First-principles data

With DFT (r2SCAN), we obtain for Mn3Pd4 (I4/mmm) a magnetic moment of 0.0 μB/atom.
With DFT (PBEsol), we obtain for W3Re (Fm-3m) a magnetic moment of 0.0 μB/atom.
With r2SCAN+D4, we obtain for Ag₂ICl₄ (C2/m, No. 12) a magnetic moment of 0.0 μB/atom.
Calculations on Zn3Al2SeS5 (R3) with DFT (r2SCAN) yield a magnetic moment of 0.0 μB/atom.
With DFT (r2SCAN), we obtain for La2Al3Si (P6/mmm) a magnetic moment of 0.0 μB/atom.
With DFT (PBEsol), we obtain for SnCu₅Y (Pnma, No. 62) a magnetic moment of 0.0 μB/atom.
With DFT (r2SCAN), we obtain for Sr32TiV7N32 (P1) (remark: the magnetic order is undecided) a magnetic moment of 0.0 μB/atom.
With DFT (r2SCAN), we obtain for Ga₂NiCo₆Fe₃ (P3̄m1, No. 164) a magnetic moment of 1.5 μB/atom.
With DFT (r2SCAN), we obtain for ordered Hf₀.₈Ti₀.₂C (R3̄m, No. 166) a magnetic moment of 0.0 μB/atom.
With r2SCANh, we obtain for ordered ZnSn₁.₈₇₅Si₀.₁₂₅O₅ (Cm, No. 8) a magnetic moment of 0.0 μB/atom.
Calculations on c-Si with r2SCAN+rVV10 yield a magnetic moment of 0.0 μB/atom.
With r2SCAN+rVV10, we obtain for Os₃Te₈ (R3̄, No. 148) a magnetic moment of 0.0 μB/atom.
With r2SCAN+rVV10, we obtain for G-phase Al₁₆Co₇Hf₆ a magnetic moment of 0.2 μB/atom.
With DFT (r2SCAN), we obtain for Lu₅Se₂S₅ (C2/m, No. 12) a magnetic moment of 0.0 μB/atom.
With r2SCAN+rVV10, we obtain for MoTa₁₆Cr₁₅O₈₈ (R3m, No. 160) a magnetic moment of 0.0 μB/atom.
With DFT (r2SCAN), we obtain for OsTa₄ (I4/m, No. 87) a magnetic moment of 0.0 μB/atom.